LAK predicts that molybdenum has a net magnetic moment μ of 0.00 μB/atom.
r²SCAN gives CuHg(SeO₃)₂ in P2₁/c (remark: in its own antiferromagnetic order) a net magnetic moment μ of 0.00 μB/atom.
RPBE gives chromium tetraphosphide in C2/c (remark: in its own antiferromagnetic order) a net magnetic moment μ of 0.00 μB/atom.
PBEsol gives L12 FePd₃ a net magnetic moment μ of 1.07 μB/atom. As measured, it has a saturation moment per atom of 1.1 μB (Cu3Au type, polycrystal, atomically ordered, extrapolated to 0 K, magnetisation).
vdW-DF3-opt2 gives A15 Nb₃Au a net magnetic moment μ of 0.00 μB/atom.
r2SCAN+rVV10 predicts that CuAl2-type iron digermanide (remark: in its own antiferromagnetic order) has a net magnetic moment μ of 0.00 μB/atom.
B3LYP gives GdNi in Cmcm a net magnetic moment μ of 3.65 μB/atom. Experimentally, it has a saturation moment per atom of 3.7 μB (bulk magnetization).
r2SCAN+D4 gives T′-neodymium cuprate (remark: in its own antiferromagnetic order; 4f moments left out) a net magnetic moment μ of 0.00 μB/atom.
BEEF-vdW gives CuMnO2 in C2/m (remark: in its own antiferromagnetic order) a net magnetic moment μ of 0.00 μB/atom.
r2SCAN+rVV10 gives rock-salt samarium monosulfide in Fm-3m (valence configuration includes 4f) a net magnetic moment μ of 2.94 μB/atom.
HSE06+D3 gives zinc-blende copper(I) fluoride a net magnetic moment μ of 0.00 μB/atom.
PBE+D3 predicts that barium nickel tantalate in P-3m1 (remark: in its own antiferromagnetic order) has a net magnetic moment μ of 0.00 μB/atom.
revPBE gives B35 iron germanide (remark: in its own antiferromagnetic order) a net magnetic moment μ of 0.00 μB/atom. Experimentally, FeGe (B20, P213) has a saturation moment per atom of 0.5 μB (bulk, field-saturated helimagnet).
optB88-vdW predicts that TiAl3-type TaPd₃ has a net magnetic moment μ of 0.00 μB/atom.
BEEF-vdW predicts that CuSiO₃·H₂O in R-3 (remark: in its own antiferromagnetic order) has a net magnetic moment μ of 0.00 μB/atom.
rev-vdW-DF2 gives galaxite (manganese aluminate) (remark: in its own antiferromagnetic order) a net magnetic moment μ of 0.00 μB/atom.